DFT results

Calculations on La4CS2 [Cmmm] with PBEsol yield a density of states within about 0.2 eV of the Fermi level of 0.657 states/eV per atom, a shear modulus (Hill average) of 33.86 GPa, a Young's modulus (Hill average) of 86.38 GPa, a Poisson's ratio (Hill average) of 0.276, a longitudinal speed of sound in a polycrystal of 4.418 km/s and a transverse speed of sound in a polycrystal of 2.458 km/s.